Calculated properties

Formula; System; Method; Remark; Result
clean (110)-oriented NiAl surface; Xe atom (no bond to the surface) of reacted XeF2 (split into Xe (with no bond to the surface) and 2 × F (on Al)), adsorption density 1.08 nm⁻²; r²SCAN ΔSCF on r²SCAN+rVV10 geometries; "not checked against measurements; other products may be lower; the hole is probably overscreened in this small cell"; "Xe 3d5/2 chemical shift from xenon bonded to 2 F in the free XeF₂ molecule, vacuum-referenced by adding the adsorbate-free surface's work function -4.49 eV; Xe 3d5/2 binding-energy shift due to final-state effects, relative to xenon bonded to 2 fluorine atoms in gaseous XeF₂, after adding the work function of the surface without adsorbates -1.45 eV"
regular O atom near the interface of SiO2 on the polar faces of 4H-SiC; 0.9 Å into the amorphous SiO2 from interface 1, the Si face, (0001), of 4H-SiC against SiO2, total charge +1, reaction: H in a bond of the channel → H on the interface's O; r2SCAN meta-GGA; "one path at one site in one model; not checked against measurements"; "E_a,fwd 0.63 eV; back-reaction barrier, E_b,rev 1.55 eV; reaction energy (negative = exothermic) -0.93 eV"
gas-phase dipolar dissociation e⁻ + Ga(O₂CH) → Ga⁺ + O₂CH⁻ + e⁻; -; ωB97M-V//ωB97X-D3(BJ); not checked against measurements; thermochemical onset at 0 K 7.23 eV
H atom elimination from IrH₃ upon gas-phase electron capture to leave the IrH₂⁻ anion; -; B2GP-PLYP-D3(BJ)//ωB97X-D3(BJ); "not checked against measurements; a ground state's spin is unsure"; thermochemical onset at 0 K 2.11 eV
amorphous Si₃N₄ with surface densities of 4.3 NH₂ and 4.3 NH per nm²; reaction N-H* + SiH3(nBu) → N-SiH2(nBu)* + H2 (SiH3(nBu) = butylsilane), 1.16 nm² surface unit cell; rev-vdW-DF2//r²SCAN+rVV10; "not checked against measurements; its edge-sharing tetrahedra may be unusually reactive; one patch of a glass that a learned potential made; the slab has a lower form"; "reaction energy to the adsorbed products, relative to the separated reactants -0.88 eV; E(separated products) − E(separated reactants) -0.82 eV; by-product desorption energy 0.06 eV"
I in place of one Si atom 1.5 Å below the Si-terminated IrSi(011) surface; axes b < a < c; rev-vdW-DF2; "this method missed its lab check on pure metals; a whole plane shifted sideways, so it may depend on the slab's size; metastable, as the impurity lies over 1 eV lower away from the site; reference state: a whole plane shifted sideways, so it may depend on the slab's size"; segregation energy E_seg with respect to the same type of site at a depth of 4.5 Å (negative if this site is favoured) 0.09 eV
wz-Al₀.₇₅Sc₀.₂₅N with Hf and compensating vacancies on 6.25% and 2.08% of the cation lattice sites, respectively; (0001) film, 0% biaxial strain, one Al₃₂Sc₁₂Hf₃N₄₈ SQS, single-domain; r²SCAN+rVV10; not checked against measurements; "elastic constant C11 306 GPa; elastic constant C12 154 GPa; elastic constant C13 128 GPa; elastic constant C33 219 GPa; elastic constant C44 107 GPa"
MgO; O interstitial (Oᵢ), charge +1, spin 1/2, about C2h symmetry, nucleus: O with 6 Mg at 2.10 to 2.13 Å, 2.58 Å from the atom with the most spin, mean of 4 alike; HSE06 hybrid DFT; -; "¹⁷O A_iso -4.99 MHz; uniaxial hyperfine constant b of the oxygen-17 nucleus (A∥ = a + 2b) -5.94 MHz; ¹⁷O quadrupole coupling constant -0.44 MHz; asymmetry parameter η 0.20; atomic spin population (Voronoi partitioning) 0.034 electrons; spin-up minus spin-down s occupation in the atom's PAW sphere 0.001 electrons"
loss of hydrogen to the surface, cyclo[CH₂CH₂CH₂CH₂CH]* → cyclo[CH₂CH₂CH₂CHCH]* + H*, on Si-terminated C54-TiSi₂(111); -; harmonic transition-state theory on rev-vdW-DF2; this method missed its lab check on barriers; "log10(k_1/s⁻¹), forward step, T = 200 °C 1.7; log10(k_1/s⁻¹), forward step, T = 300 °C 3.7; log10(k_1/s⁻¹), forward step, T = 400 °C 5.1; log10(k_rev/s⁻¹) at 300 °C, per site at unit coverages 6.7"
InGaZnO₄ (amorphous, low density, 5.53 g/cm³); "O atom (neighbours Ga at 1.80 Å (which has 4 O), Zn at 1.98 Å (4 O), In at 2.06 Å (3 O); 1.76 Å from the defect) at an O vacancy (charge +1; the missing O was bonded to 3 In and 1 Ga; nearest metals Ga at 2.2 Å, In at 2.3 Å, In at 2.4 Å, In at 2.8 Å and In at 3.0 Å)"; LAK on r²SCAN geometries; "a learned potential made the glass; this form is never the stable one in HSE06"; "s-like net spin within the atom's PAW radius 0.004 electrons; p-projected spin density integrated over the atomic PAW sphere 0.065 electrons"
N vacancy near the interface of Si₃N₄ on the polar faces of Al₀.₂₅Ga₀.₇₅N; 1.8 Å into amorphous Si₃N₄ from interface 2 (N face, (0001̄), of Al₀.₂₅Ga₀.₇₅N), site bonded to 3 Si; HISS; "one site in one model; the same calculation in HSE06 missed its lab check"; "ε(+3/+2) − E_VBM, Al₀.₂₅Ga₀.₇₅N 1.54 eV; ε(+2/+1) − E_VBM, Al₀.₂₅Ga₀.₇₅N 2.44 eV; ε(+1/-1) − E_VBM, Al₀.₂₅Ga₀.₇₅N 2.79 eV"
gas-phase dissociative ionization e⁻ + InMe(dmp) → InMe⁺ + dmp + 2 e⁻; dmp: 3-dimethylaminopropyl; ωB97M-V//ωB97X-D3(BJ); not checked against measurements; thermochemical onset at 0 K 8.95 eV